{"formula": "O vacancy close to the o-Hf₀.₅Zr₀.₅O₂(100)/a-SiO₂ heterointerface", "case": "2.1 Å into the amorphous SiO2 from interface 2, at a site bonded to 2 Si", "xc": "DFT-HSE06", "remark": "one site in one model; a metastable level; not converged with the cell's size; this method missed its lab check; includes rebonding", "vertical level above valence band of orthorhombic Hf0.5Zr0.5O2 (charge +2 to +1) [eV]": 5.47, "ionic relaxation energy in charge state +1 after a vertical transition from charge state +2 [eV]": 3.11, "mass-weighted structural difference between the equilibrium geometries in charge states +2 and +1 [amu^½ Å]": 18.7}
{"formula": "H interstitial near the o-Hf₀.₅Zr₀.₅O₂(100)/a-Al₂O₃ interface", "case": "2.5 Å into the amorphous Al2O3 from interface 2, bonded to 1 O at charge +1, bonded to 2 Al at charge -1", "xc": "DFT-HSE06", "remark": "one site in one model; a metastable level; this method missed its lab check; includes rebonding", "vertical level above valence band of orthorhombic Hf0.5Zr0.5O2 (charge 0 to -1) [eV]": 5.05, "ionic relaxation energy in charge state -1 after a vertical transition from charge state 0 [eV]": 3.23, "vertical level above valence band of orthorhombic Hf0.5Zr0.5O2 (charge -1 to 0) [eV]": 0.20, "ionic relaxation energy in charge state 0 after a vertical transition from charge state -1 [eV]": 1.62, "mass-weighted structural difference between the equilibrium geometries in charge states 0 and -1 [amu^½ Å]": 8.6}